m-zirconium oxide, As$_{\mathrm{i}}$ defect by DFT-HSE06 (remark: a lower state may be missing; an unsure finite-size correction; the host's gap may be too narrow; this method missed its lab check) -> trap level E$_t$ − E$_v$ (5+/3+) 1.38 eV, trap depth E$_c$ − E$_t$ (5+/3+) 3.89 eV
gaseous isopropoxodimethylaluminium (AlMe2(OiPr)), Al atom (bonded to O and 2 C), isolated molecule by HSE06 ΔSCF on r2SCAN+rVV10 geometries (remark: its lab check passed, but lacked some of these elements; its calibration, in a metal, may not carry over) -> Al 2p3/2 CEBE (vs. vacuum, calibrated to one measured line) 79.43 eV
Cu substituting for Al at the (101)[010] symmetric tilt grain boundary in θ-CuAl2, 1.08 solute atoms per nm² by DFT-PBEsol (remark: not checked against measurements; a lower structure of the clean boundary exists) -> segregation energy at the most favorable site relative to the corresponding bulk CuAl$_2$ site, negative if segregating -0.54 eV
amorphous Al$_2$O$_3$ film surface with an areal OH density of 7.2/nm², reaction O-[C2H5]* + MoCl5 → O-MoCl4* + [C2H5]Cl at a full inhibitor layer of iodoethane (bound by EtI + H* → C2H5* + HI; 4.5 per nm²), 1.11 nm² cell, gas at 10 Pa by transition-state theory on r2SCAN+rVV10 (remark: not checked against measurements; from a constrained structure, not a true saddle; one patch of a glass that a learned potential made; the slab has a lower form; with estimated vibrations) -> common logarithm of the net per-site reaction rate in s⁻¹ at 250 °C, competition from other reactions ignored -19.0, common logarithm of the net per-site reaction rate in s⁻¹ at 400 °C, competition from other reactions ignored -15.3, common logarithm of the net per-site reaction rate in s⁻¹ at 550 °C, competition from other reactions ignored -13.0